First-principles data

Ti6NiAs2 (titanium nickel arsenide), (10-10)-oriented slab, ≈12-Å-thick layer with the outermost Ti substituted by Zr, indices in the ordered crystal's lattice basis
functional: r²SCAN
density of states within about 0.2 eV of the Fermi energy: 0.689 states/eV per atom
spin polarisation of the electronic states near the Fermi level: 9.44 %
largest local magnetic moment (spin contribution): 0.375 Bohr magnetons

In2Se in P-3m1, (10-10) surface, 10.5 Å film
functional: r²SCAN
surface energy per unit area: 0.2 J/m^2

MgY2Rh4P3 (magnesium yttrium rhodium phosphide) in C222
functional: r²SCAN
density of states within about 0.4 eV of the Fermi energy: 0.412 states/eV per atom

Rh-Ag-Zn compound Rh2AgZn3 in Cmmm, (010) face, slab thickness = 6.3 Å
functional: PET-MAD-S 1.6 (machine-learned potential)
surface energy per unit area: 1.6 J/m^2

MgCuZn2Se4 (magnesium copper zinc selenide) in I-42m, (100) face, slab thickness = 14.0 Å
functional: SOGGA
electron work function: 5.2 eV

Zr-In-Al compound ZrIn2Al in I4/mmm, neutral interstitial Al (Al(i)), cell size N_atoms = 36
functional: r²SCAN
density of states within about 0.4 eV of the Fermi energy: 0.258 states/eV per atom

Ta-Zn-Al compound Ta2Zn3Al3 in Pmmm, neutral Al-on-Ta antisite (AlTa), 32-atom simulation cell, with respect to the elemental phases
functional: r²SCAN
E_f: 1.6 eV

Sc-Co-Ga compound Sc3Co7Ga2 in C2/m, Ni dopant on a Co site (NiCo) (6-fold site), sublattice concentration 1/21
functional: GGA-PBEsol
lattice constant a: 8.493 Å
cell parameter along the b axis: 4.903 Å
lattice parameter c: 8.107 Å
average bond length at the dopant site (6 nearest neighbors): 2.360 Å
relative change in volume per atom: 0.093 %

RbK2Ag3Sb2 in R-3m, neutral K vacancy, 32-atom cell, from the pure elements
functional: GGA-PBEsol
E_f: 2.0 eV

SrInSnH (strontium indium tin hydride) in P3m1
functional: GGA-PBEsol
C44: 28.16 GPa
ν_VRH: 0.220
longitudinal wave velocity of the polycrystalline aggregate: 3.692 km/s
shear sound speed (polycrystalline): 2.212 km/s
ΘD (elastic): 253.8 K

TaWS4 (tantalum tungsten sulfide) in Pmmn, neutral S vacancy (VS) (next to 2 Ta and 1 W), cell size N_atoms = 24
functional: r²SCAN+D3(BJ)
density of states within about 0.4 eV of the Fermi energy: 0.331 states/eV per atom

HfTi2MoN4 (hafnium titanium molybdenum nitride) in P-3m1
functional: r²SCAN
lattice constant a: 2.979 Å
lattice parameter c: 10.84 Å
ρ: 8.495 g cm⁻³
mean distance to the closest neighbouring atom: 2.165 Å
shortest interatomic distance d_min: 2.132 Å

InCdBr3 (indium cadmium bromide) in Pnma
functional: HISS
computed direct gap Eg,dir: 3.164 eV

Ga4Al4As6BiSb in Pm
functional: GGA-PBEsol
ρ: 4.917 g cm⁻³
mean distance to the closest neighbouring atom: 2.482 Å
lattice constant a: 7.129 Å
cell parameter along the b axis: 4.108 Å
lattice parameter c: 13.67 Å
β angle of the conventional unit cell: 100.0 deg

Ni3Sb (nickel antimonide) in I4/mmm
functional: HSE
remark: doubtful: it includes the strain energy of another functional's geometry
ΔEf: -0.2 eV per atom
expt.: Ni3Sb (δ, Pmmn): formation enthalpy = -75.3 kJ/mol

ZnCd3SSeTe2 in Pm
functional: Stillinger-Weber (force field)
shear sound speed (polycrystalline): 2.137 km/s
ΘD (elastic): 232.3 K

LiBa3Ru2O9 (lithium barium ruthenium oxide) in P-3m1
functional: DFT-LDA
density of states within about 0.4 eV of the Fermi energy: 0.623 states/eV per atom

pseudowollastonite-type strontium metasilicate
functional: WC
computed max. energy gap near EF: 4.799 eV
computed energy separation between the highest filled and lowest empty states: 4.799 eV

Nb4MoSi3 (niobium molybdenum silicide) in C2/c, neutral Nb-on-Mo antisite (NbMo), cell size N_atoms = 32
functional: GGA-PBEsol
density of states within about 0.4 eV of the Fermi energy: 0.574 states/eV per atom

Sb2Se2Te in R3m, Ni dopant on a Sb site (NiSb) (next to 3 Se and 3 Te), sublattice concentration 1/14
functional: r²SCAN
remark: doubtful: the moment doesn't fit the electron count, so bands are partly filled on this k-mesh
net spin magnetic moment per cell: 1.25 Bohr magnetons
largest local magnetic moment (spin contribution): 1.204 Bohr magnetons

Ti2MnCo6As6 in R-3
functional: PBEsol+DMFT
computed band gap Eg: 0.0 eV

monoclinic arsenic selenide, Bi dopant on a Se site (BiSe) (site 2 of 3), sublattice concentration 1/24
functional: HSE06+D3(BJ)
computed max. energy gap near EF: 1.010 eV
computed energy separation between the highest filled and lowest empty states: 1.010 eV
net spin magnetic moment per cell: 1 Bohr magnetons
largest local magnetic moment (spin contribution): 0.333 Bohr magnetons
expt.: undoped As2Se3 (monoclinic, P21/c): optical gap = 2.0 eV (single crystal, 10 K, direct-transition fit to absorption edge)

Mo-Ir-Pt compound Mo2Ir5Pt in Amm2
functional: GGA-PBEsol
density of states within about 0.4 eV of the Fermi energy: 0.728 states/eV per atom

Au-Ag-Zn-Al compound Au4AgZn2Al in R-3m, neutral Au-on-Ag antisite (AuAg), cell size N_atoms = 32
functional: HSE
density of states within about 0.4 eV of the Fermi energy: 0.227 states/eV per atom